First-principles data

formula	space group	method	mixing energy relative to HfGeTe4 and HfSiTe4 in the Cmc21 structure [meV/atom]
Hf2SiGeTe8	Cm	PBE+D3(BJ)	0.791